Computed values

| Crystal | Space group | Method | Result |
|---|---|---|---|
| Ho2Mn2Co15 | R-3m | DFT-r2SCAN | formation energy from the elements -0.12 eV per atom |
| Ti3GeO8 | P2/m | DFT-HSE06 | calculated lowest direct bandgap 3.26 eV; calculated band gap with SOC 3.26 eV; volumetric mass density 4.74 g/cm³; energy above the convex hull of competing phases 28 meV atom⁻¹ |